Simulation summary

| Formula | Space group | System | Theory | Result |
|---|---|---|---|---|
| MgBe2Se3 | Cc | - | HSE06 | computed band gap 3.59 eV |
| HgZn₂CdSSe₃ | Cm, monoclinic | -0.75% biaxial strain in the (001) plane | PBEsol | energy relative to the unstrained cell 0.652 meV/atom; mean in-plane stress, positive in tension -0.575 GPa |
| LiVSe₃ | Cm, monoclinic | - | r²SCANh | computed band gap 1.32 eV |
| BiSb₃P₄O₄ | P1, triclinic | - | r²SCAN+D3(BJ) | computed band gap 1.08 eV |